Calculated properties

We ran PBEsol on boundary diffusion of Mg along the Σ5 (001) TGB in face-centered cubic Al (remark: the same calculation in r2SCAN missed its lab check) and found that its segregation energy referenced to the solute's lowest-energy site in bulk Al (negative values favor segregation) is -0.21 eV.